First-principles data

Task: estimate the HSE06 at r2SCAN's lattice result for the H–H complex (H$_{\mathrm{i}}$–H$_{\mathrm{i}}$) in alpha-Al$_{2}$O$_{3}$ (charge 0, Ci symmetry, local vibrational mode: the highest of 5, mainly a stretch of H-H).
Answer: harmonic wavenumber ν̃ 4746 cm-1